## Sn2In3 (R-3m), 119Sn Mössbauer spectroscopy
DFT (r2SCAN) results
isomer shift against CaSnO3 or SnO2 (Sn): 2.93 mm/s
quadrupole splitting (Sn): 0.06 mm/s
field gradient Vzz (Sn): -0.70 ×10²¹ V/m²
field gradient's asymmetry (Sn): 0.00